{"compound": "CoAl", "space_group": "Pm-3m", "system": "suspended 0.55 nm diameter [100]-oriented nanowire, modeled as a periodic Al3Co3 cell of 6 atoms", "method": "PBEsol", "average change in bond distances from the unrelaxed bulk cut to the optimized geometry [%]": -2.1, "maximum wire width measured from nucleus to nucleus [Å]": 4.2}